First-principles data

## Sc3TiPd4 (space group I4/mmm)
PET-MAD-S 1.6 (machine-learned potential) results
E_form: -0.81 eV/atom

## Pb3Hg3S2Se4 (space group Cm)
rMS-RPBEl results
remark: doubtful: it includes the strain energy of another functional's geometry
E_form: -0.22 eV/atom